Calculated properties

According to r2SCAN meta-GGA, CuBeTe2 (0001) (#164) has an adsorption energy E_ads of H at the r2SCAN level of 0.00 eV, an energy of adsorption of CO (r²SCAN meta-GGA) of -0.36 eV and an atomic hydrogen adsorption energy minus CO adsorption energy from the r²SCAN meta-GGA of 0.36 eV.
At the r2SCAN meta-GGA level, Li2YAu4 (110) (#139) (slab: large) shows an adsorption energy E_ads of H at the r2SCAN level of -0.06 eV, an adsorption energy E_ads of S at the r2SCAN level of -1.90 eV and an E_ads(H) − E_ads(S) (r2SCAN) of 1.84 eV.
At the r2SCAN meta-GGA level, the (100) surface of ScTaC2 (I41/amd) (slab: large) shows an adsorption energy E_ads of H at the r2SCAN level of -0.53 eV, an adsorption energy E_ads of Cl at the r2SCAN level of -1.13 eV and an E_ads(H) − E_ads(Cl) (r2SCAN) of 0.60 eV.
According to r2SCAN meta-GGA, Mg6Zr2C (0001) (#164) (slab: large) has an adsorption energy E_ads of H at the r2SCAN level of -0.13 eV, an adsorption energy E_ads of N at the r2SCAN level of -0.82 eV and an E_ads(H) − E_ads(N) (r2SCAN) of 0.69 eV.
According to r2SCAN meta-GGA, In24GeBi22Te (001) (#25) has an adsorption energy E_ads of H at the r2SCAN level of -0.39 eV, an adsorption energy E_ads of Cl at the r2SCAN level of -1.00 eV and an E_ads(H) − E_ads(Cl) (r2SCAN) of 0.61 eV.
At the r2SCAN meta-GGA level, the (001) surface of LaSi (I41/amd) (slab: large) shows an adsorption energy E_ads of H at the r2SCAN level of -0.52 eV, an adsorption energy E_ads of N at the r2SCAN level of -1.34 eV and an E_ads(H) − E_ads(N) (r2SCAN) of 0.82 eV.
At the r2SCAN meta-GGA level, Ti3C2N (001) (#129) (slab: large) shows an adsorption energy E_ads of H at the r2SCAN level of 0.59 eV.
According to r2SCAN meta-GGA, Pd2Cd3In2 (110) (#72) (slab: large) has an adsorption energy E_ads of H at the r2SCAN level of 0.15 eV, an energy of adsorption of CO (r²SCAN meta-GGA) of -0.99 eV and an atomic hydrogen adsorption energy minus CO adsorption energy from the r²SCAN meta-GGA of 1.15 eV.
At the r2SCAN meta-GGA level, NiPd3AuCdAl3 (001) (#38) (slab: large) shows an adsorption energy E_ads of H at the r2SCAN level of 0.15 eV, an adsorption energy E_ads of O at the r2SCAN level of 1.56 eV and an E_ads(H) − E_ads(O) (r2SCAN) of -1.41 eV.
According to r2SCAN meta-GGA, hexagonal Ni3Sn (10-10) (slab: large) has an adsorption energy E_ads of H at the r2SCAN level of -0.65 eV, an adsorption energy E_ads of S at the r2SCAN level of -1.70 eV and an E_ads(H) − E_ads(S) (r2SCAN) of 1.05 eV.
According to r2SCAN meta-GGA, Mn2IrAu (001) (#129) (slab: large) has an adsorption energy E_ads of H at the r2SCAN level of 0.11 eV, an adsorption energy E_ads of O at the r2SCAN level of 2.28 eV and an E_ads(H) − E_ads(O) (r2SCAN) of -2.17 eV.
According to r2SCAN meta-GGA, α-tungsten monoboride (112) has an adsorption energy E_ads of H at the r2SCAN level of -0.21 eV, an energy of adsorption of NH2 (r²SCAN meta-GGA) of -0.65 eV and an atomic hydrogen adsorption energy minus NH2 adsorption energy from the r²SCAN meta-GGA of 0.44 eV.
According to r2SCAN meta-GGA, Cu3Cd2Al (#213) (slab: large) (remark: −0.52 eV and −0.82 eV on other faces) has an adsorption energy E_ads of H at the r2SCAN level of -0.11 eV.
At the r2SCAN meta-GGA level, TiTaC2 (10-14) (#166) (slab: large) shows an adsorption energy E_ads of H at the r2SCAN level of 0.13 eV, an adsorption energy E_ads of S at the r2SCAN level of -0.80 eV and an E_ads(H) − E_ads(S) (r2SCAN) of 0.93 eV.
According to r2SCAN meta-GGA, HfGe (100) (#198) has an adsorption energy E_ads of H at the r2SCAN level of -0.18 eV.
According to r2SCAN meta-GGA, ScHfGe (001) (#129) (slab: large) has an adsorption energy E_ads of H at the r2SCAN level of 0.04 eV.
At the r2SCAN meta-GGA level, ordered HfZnGe0.5Si0.5 (#107) (remark: −0.50 eV and −0.05 eV on other faces) shows an adsorption energy E_ads of H at the r2SCAN level of -0.04 eV.
At the r2SCAN meta-GGA level, the (0001) surface of Li2Ta3N4 (P63/mmc) (slab: large) shows an adsorption energy E_ads of H at the r2SCAN level of 0.02 eV.
At the r2SCAN meta-GGA level, the (001) surface of TiNbWPb (I4/mmm) (slab: large) shows an adsorption energy E_ads of H at the r2SCAN level of 0.74 eV.
At the r2SCAN meta-GGA level, Ni8Sb11Te5 (01-12) (#146) (slab: large) shows an adsorption energy E_ads of H at the r2SCAN level of -0.01 eV, an energy of adsorption of CO (r²SCAN meta-GGA) of -1.02 eV and an atomic hydrogen adsorption energy minus CO adsorption energy from the r²SCAN meta-GGA of 1.02 eV.
At the r2SCAN meta-GGA level, the (001) surface of Ti3Re2AuHg (P4/mmm) shows an adsorption energy E_ads of H at the r2SCAN level of -0.04 eV.
At the r2SCAN meta-GGA level, ScWC2 (#62) shows an adsorption energy E_ads of H at the r2SCAN level of -0.70 eV.
According to r2SCAN meta-GGA, the (001) surface of HfTi2N3 (Immm) (slab: large) has an adsorption energy E_ads of H at the r2SCAN level of -0.23 eV.
According to r2SCAN meta-GGA, C40 tantalum disilicide (11-21) (slab: large) has an adsorption energy E_ads of H at the r2SCAN level of -0.33 eV, an adsorption energy E_ads of S at the r2SCAN level of -2.02 eV and an E_ads(H) − E_ads(S) (r2SCAN) of 1.69 eV.